Compound; Space group; Functional; Result
Nb2MnAl3; P6_3/mmc; r2SCAN; "mean Bader charge on niobium atoms 0.48 e; mean Bader charge on manganese atoms -1.27 e; mean Bader charge on aluminum atoms 0.11 e"
TiNbPd; P4/nmm; r2SCAN; "mean Bader charge on titanium atoms 1.23 e; mean Bader charge on niobium atoms -0.26 e; mean Bader charge on palladium atoms -0.98 e"
Ac2OS2; P2_1/c; r2SCAN; "mean Bader charge on actinium atoms 2.14 e; mean Bader charge on oxygen atoms -1.45 e; mean Bader charge on sulfur atoms -1.41 e"
Ni3Ga; I4/mmm; r2SCAN; "mean Bader charge on nickel atoms -0.14 e; mean Bader charge on gallium atoms 0.41 e"